Task: estimate the DD-r²SCAN result for N on O's site next to a vacancy of In in bixbyite In2O3 (Ia-3) (in its lowest form at each charge) (remark: the supercell may bias an open shell's anisotropy; not checked against measurements).
Answer: (dE_f/dε_∥)_min over orientations, (001) biaxial strain, tension positive, q = 0 -80 meV/%, upper bound over defect orientations of the formation energy change per unit tensile biaxial strain in the (001) plane, defect charge 0 21 meV/%, strain sensitivity of the defect formation energy under [110] uniaxial tensile stress, signed minimum over orientations (q = 0) -52 meV/% and highest slope of formation energy vs. tensile strain among defect orientations, uniaxial stress along [110], charge 0 67 meV/%

Task: estimate the HSE result for a complex of hafnium incorporated on the indium sublattice and an oxygen interstitial in monoclinic indium gallium zinc oxide InGaZnO₄ (P2/m) (Ga and Zn ordered in rows, charge 0, spin 1/2, on the In site with 6 O at a mean 2.19 Å, about Cs symmetry, nucleus: In with 6 O at 2.09 to 2.25 Å, 4.45 Å from the atom with the most spin, mean of 2 alike) (remark: this charge is never the stable one; the isotropic part lacks core polarization).
Answer: smallest-magnitude principal value of the ¹¹⁵In hyperfine tensor 10.0 MHz, A(¹¹⁵In) principal value (second largest in magnitude) 10.2 MHz and principal ¹¹⁵In hyperfine coupling constant of largest magnitude 15.2 MHz